DFT results

crystal; system; theory; remark; ionisation energy (from the bulk band edge, face with the higher vacuum level) [eV]; ionisation energy (from the bulk band edge, face with the lower vacuum level) [eV]
vacuum-separated HfO2 (-111) slab containing 5 cation layers and constructed from the monoclinic structure (space group P21/c); with 4 H2O taken up on each face per 44 Å² cell; one-shot HSE06 on r2SCAN+rVV10 orbitals and geometries; "this method missed its lab check; some molecules are loosely bound and turn easily; sensitive to the arrangement of H; the k-mesh can miss a band edge"; 6.21; 6.15